Calculated properties

La3Pd2Si2N3 [I4/mmm, No. 139], point defect Al_{Si}, on 1 of 10 sublattice sites
functional: N12
remark: doubtful: it includes the strain energy of another functional's geometry
ΔE_sub: 0.59 eV

Ca3Ga5 [P2_1/m, No. 11], point defect Ge_{Ga} (site 1 of 3), on 1 of 20 sublattice sites
functional: PBEsol
ΔE_sub: -0.34 eV

Mn4RuCo3 [Pmmm, No. 47], point defect Zn_{Co} (site 1 of 2), on 1 of 12 sublattice sites
functional: optPBE-vdW
remark: doubtful: it includes the strain energy of another functional's geometry
ΔE_sub: 0.46 eV

MgY2ScC [P4/mmm, No. 123], point defect Hf_{Sc}, on 1 of 6 sublattice sites
functional: r²SCAN+rVV10
ΔE_sub: 0.09 eV

BaTa4O6 [P4/mmm, No. 123], point defect Zr_{Ba}, on 1 of 4 sublattice sites
functional: r2SCAN
ΔE_sub: 4.52 eV

Ag2Cr2SiS6 [C2/m, No. 12], point defect Br_{S} (3-fold site), on 1 of 18 sublattice sites
functional: PET-OMat-S (machine-learned potential)
remark: not the ground state
ΔE_sub: -0.16 eV

BaAu2Sn [R-3m, No. 166], point defect Cd_{Au}, on 1 of 16 sublattice sites
functional: PET-OMAD-S (machine-learned potential)
ΔE_sub: 0.37 eV

NbW2MoS8 [P1], Ta substituting for W (site 1 of 2), 1 in 6
functional: PET-OMat-S (machine-learned potential)
remark: doubtful: it includes the strain energy of another functional's geometry
ΔE_sub: -0.68 eV